DFT results

When a surface Hf atom (bonded to 6 O, and to Cl of the adsorbate; 1.1 Å below the adsorbate-free surface's top heavy atom) beside intact adsorbed BCl3 on bare m-HfO2(001) surface (coverage 0.95 per nm²) is calculated with PBEsol ΔSCF on r²SCAN+rVV10 geometries (remark: its lab check passed, but had no case like this; the surface is metastable, as it has a lower form; its calibration, in a metal, may not carry over; at best metastable, as a reacted form is lower; a bond of the surface opens; less sure for a transition metal in a compound), the binding energy Eb of the hafnium 4f7/2 level with respect to the vacuum level of the surface without adsorbates (calibrated to one measured line) is 21.51 eV.